First-principles data

Compound  Case  Functional  Remark  Quadrupole coupling C_Q of ¹⁷O [MHz]
amorphous InGaZnO4 of low density (5.24 g/cm³)  O atom (bonded to 1 In and 2 Ga; 3.45 Å from the defect) at an O vacancy (charge +2; the missing O was bonded to 2 Ga and 1 Zn; nearest metals Zn at 2.3 Å, Ga at 2.5 Å, Ga at 2.7 Å, In at 3.3 Å and Ga at 3.8 Å)  LAK on r²SCAN geometries  such values missed their lab check; a learned potential made the glass; includes a lasting rearrangement of the glass  2.51